Computed values

- amorphous indium zinc oxide (In:Zn = 1:3 in atomic ratio) with interstitial hydrogen, averaged over samples: HISS + transition-state theory with r²SCAN prefactors (remark: a learned potential made the glass; the activation energy is too high, to judge by measurements) log10 of the effective defect diffusivity in cm²/s at 100 °C, Fermi level at the conduction band minimum, including trapping at charge -1 -18.9
- interstitial H in amorphous In-Ga oxide (In:Ga = 1:5), 180-atom sample no. 3: HSE06 + transition-state theory with r²SCAN prefactors (remark: a learned potential made the glass; the activation energy is too high, to judge by measurements) log10 D (cm²/s) at 100 °C, q = +1 -21.9, log10 D (cm²/s) at 200 °C, q = +1 -17.5
- amorphous gallium zinc oxide (Ga:Zn = 1:1 in atomic ratio) with interstitial hydrogen, averaged over samples: HSE06 + transition-state theory with r²SCAN prefactors (remark: a learned potential made the glass; the activation energy is too high, to judge by measurements) log10 D (cm²/s) at 100 °C, q = +1 -16.8, log10 D (cm²/s) at 200 °C, q = +1 -13.6
- interstitial H in amorphous In-Sn-Zn oxide (In:Sn:Zn = 1:1:1), 150-atom sample no. 5: DD-PBE0 + transition-state theory with r²SCAN prefactors (remark: a learned potential made the glass; the activation energy is too high, to judge by measurements on In-Ga-Zn oxides) log10 D (cm²/s) at 100 °C, q = +1 -19.4, log10 D (cm²/s) at 200 °C, q = +1 -15.3, log10 D (cm²/s) at 300 °C, q = +1 -12.7, log10 D (cm²/s) at 400 °C, q = +1 -11.0
- H interstitial in amorphous In-Sn-Zn-O (In:Sn:Zn = 4:1:1), model 6 (150 atoms/cell): HSE06 (relaxed in HSE06) + transition-state theory with r²SCAN prefactors (remark: a learned potential made the glass; the activation energy is too high, to judge by measurements on In-Ga-Zn oxides) log10 D (cm²/s) at 100 °C, q = +1 -19.8, log10 D (cm²/s) at 200 °C, q = +1 -15.9, log10 D (cm²/s) at 300 °C, q = +1 -13.3, log10 D (cm²/s) at 400 °C, q = +1 -11.5
- H_i in amorphous InGaZnO4 generated with a cooling rate of 270 K/ps, model 1 (168 atoms/cell): HSE06 + transition-state theory with r²SCAN prefactors (remark: a learned potential made the glass; the activation energy is too high, to judge by measurements) log10 D (cm²/s) at 100 °C, q = +1 -18.7
- interstitial H in amorphous In-Ga-Mg oxide (In:Ga:Mg = 1:1:1), 154-atom sample no. 4: HSE06 + transition-state theory with r²SCAN prefactors (remark: a learned potential made the glass; the activation energy is too high, to judge by measurements on In-Ga-Zn oxides) log10 D (cm²/s) at 100 °C, q = +1 -19.9, log10 D (cm²/s) at 200 °C, q = +1 -15.8, log10 D (cm²/s) at 300 °C, q = +1 -13.1, log10 D (cm²/s) at 400 °C, q = +1 -11.3